We ran r2SCAN+U on nickel orthoborate (space group No. 58) (at T = 600 K) and found that its 3rd-order/2nd-order force ratio in percent for thermal displacements with classical statistics is 19, its 4ph percentage of the scattering rate of heat-carrying modes is 8 and its percentage contribution of tunneling to thermal conductivity is 10. We ran DFT (PBEsol) on A15 iron and found that its intrinsic resistivity at 300 K is 31.0 uOhm cm. Experimentally, Fe (Im-3m) has a resistivity of 9.8 μΩ cm (293 K).